scandium titanium nitride Sc3Ti5N8 [R-3m]
functional: MACE-MPA-0 (machine-learned potential)
Voigt–Reuss–Hill shear modulus: 167.9 GPa
VRH-averaged elastic modulus E: 408.6 GPa
elastic tensor component C11: 456.2 GPa
elastic tensor component C12: 123.1 GPa
elastic tensor component C13: 133.8 GPa
elastic tensor component C33: 467.9 GPa

PdNi6Au2In3 intermetallic [P3m1]
functional: PET-OMat-S (machine-learned potential)
formation enthalpy: 0.00 eV/atom

MnSrBaSbO6 [F-43m]
functional: mBEEF
formation enthalpy: -2.46 eV/atom

lanthanum chromium selenide LaCr4Se8 [R-3m], ferromagnetic (10-10) planes stacked antiferromagnetically
functional: HSE
magnetization M: 0.03 Bohr magnetons per atom

In4AlGa5As8Bi2 [C2], [010], [100] shear strain component = +2.25%
functional: B3LYP
remark: doubtful: the k-mesh, or the interpolation on it, may be too coarse
calculated E_g^dir: 0.305 eV

Mg4Pd3In intermetallic [P4/mmm], -2.4% [001] uniaxial strain
functional: optB88-vdW
density of states within about 0.2 eV of the Fermi energy: 0.328 states/eV per atom

Cr2W5 [C2/m], +1.2% biaxial strain in the (010) plane
functional: r²SCAN
volume: 15.0 Å³/atom

Al4BP5 [R3m]
functional: DFT-LDA
volume: 18.5 Å³/atom

RuNiPtAl intermetallic [F-43m]
functional: PET-OMat-S (machine-learned potential)
elastic tensor component C11: 145.5 GPa
elastic tensor component C12: 215.8 GPa
elastic tensor component C44: 50.08 GPa

sodium iron trifluoride (NaFeF3) [Cmcm], +2% [010] uniaxial strain
functional: GGA-PBEsol
magnetization M: 0.80 Bohr magnetons per atom

IrRu3 intermetallic [C2/m]
functional: r²SCAN
D_calc: 14.94 g/cm³
nearest-neighbor distance averaged over all atoms: 2.674 Å
a-axis lattice constant: 8.924 Å
lattice constant b: 2.689 Å
c-axis length: 4.661 Å
conventional unit cell angle β: 100.0 °

Mn2Li5Ga intermetallic [Pbam]
functional: r²SCAN
formation enthalpy: 0.00 eV/atom